DFT results

HSE06 predicts that a (010) slab of monoclinic AcLaS4 in #8 (7.7-Å-thick slab) has an ionisation energy of 4.90 eV.
HSE06 predicts that Mg-site Rh in B4 MgSe (1 in every 24 substituted) (remark: doubtful: it includes the strain energy of another functional's geometry) has a ΔE_sub of 3.23 eV.
LDA predicts that neutral antisite Cu on the Ag sublattice in tetragonal AgCuZn2 in #119 (36-site supercell) has a density of states N(E) averaged over approximately E_F ± 0.4 eV of 0.214 states/eV per atom.
r²SCAN gives a (100) slab of tetragonal Pt8Ge in #139 (4.1-Å-thick slab) an E_surf of 2.16 J/m^2.
OFR2 gives Cu-site Zn in tetragonal CuAlTe2 in #122 (1 in every 8 substituted) (remark: doubtful: it includes the strain energy of another functional's geometry) a ΔE_sub of 0.95 eV.
HSEsol predicts that Ir-site Ag in tetragonal Zr3Fe2Ir in #123 (1 in every 4 substituted) (remark: doubtful: the cell isn't fully relaxed) has a density of states N(E) averaged over approximately E_F ± 0.4 eV of 0.534 states/eV per atom, a near-E_F spin polarization of -1.59 %, a total magnetic moment per cell of 11.13 μB and a maximum local spin moment of 2.751 μB.
PBEsol predicts that a (101) slab of tetragonal RbSrSb in #129 (9.3-Å-thick slab) has an E_surf of 0.31 J/m^2.
HSE06 gives a (10-11) slab of rhombohedral Pd7Ag6 in #166 (8.8-Å-thick slab) (remark: doubtful: it includes the strain energy of another functional's geometry) an E_surf of 1.01 J/m^2.
r²SCAN+D3(BJ) gives a neutral missing Pd atom (site 4 of 4) in tetragonal Pd9In2Sb in #123 (24-site supercell) a density of states N(E) averaged over approximately E_F ± 0.4 eV of 0.508 states/eV per atom.
r²SCAN predicts that tetragonal Ta3WRu2 in #123 has a V/N of 16.1 Å^3/atom.
WC gives the (110) surface of MgRh2Al in P4/mmm (10.6 Å film) a vacuum work function of 4.28 eV.
PBEsol gives a (100) slab of tetragonal Rb2PdH4 in #139 (15.0-Å-thick slab) an E_surf of 0.22 J/m^2.
r²SCAN predicts that a (100) slab of tetragonal ZrCoSi in #129 (5.6-Å-thick slab) has a mean NN distance of 2.386 Å, a height difference between the highest and lowest nuclei in the film of 3.889 Å and a smallest interatomic separation of 2.236 Å.
PBEsol predicts that rhombohedral YNi4GaAl2 in #166 has a formation energy per atom of -0.53 eV/atom.
MS0 gives a (010) slab of monoclinic Ca2PdAu in #11 (6.7-Å-thick slab) a density of states N(E) averaged over approximately E_F ± 0.2 eV of 0.558 states/eV per atom.
PBEsol gives the (010) surface of orthorhombic-I ZrO2 in Pbca (15.1 Å film) an E_surf of 1.74 J/m^2. In experiments on ZrO2 (amorphous), the mean surface energy is 0.7 J/m² (surface enthalpy, derived from experimental data).
HSEsol predicts that tetragonal BaCaZn in #129 has a computed bandgap of 0.00 eV.
r²SCAN+rVV10 predicts that Ba2Pt6GeAs in R-3m has a density of states N(E) averaged over approximately E_F ± 0.4 eV of 0.366 states/eV per atom.
r²SCAN gives N substituting for O (site 1 of 3) in Cd2Mn3O8 in C2/m (1 in 16) (remark: not the ground state; doubtful) a computed largest gap near E_F of 0.899 eV and a computed E_LUMO − E_HOMO of 0.143 eV.
MACE-MPA-0 (machine-learned potential) gives Ge-site Co in L12 Ni3Ge (1 in every 8 substituted) a ΔE_sub of 1.42 eV.
r²SCAN+rVV10 predicts that a (010) slab of double perovskite Ca2FeOsO6 (8.3-Å-thick slab) has a maximum local spin moment of 3.942 μB.
r²SCAN+rVV10 gives an isolated sheet of monoclinic GeSbTe3 in #11 (layer number N = 1) a formation energy per atom of 0.00 eV/atom.
r²SCAN gives Ge substituting for Al in Rh2PtAl in I-4m2 (1 in 8) a unit-cell edge length a of 3.870 Å, a c-axis length of 7.531 Å, an average distance from the impurity site to the 12 nearest atoms of 2.724 Å and a change in average atomic volume of 0.232 %.
r²SCAN gives a thin film exposing the (10-10) face of CuIn (~11 Å thick, outermost In replaced by Al) a computed bandgap of 0.00 eV.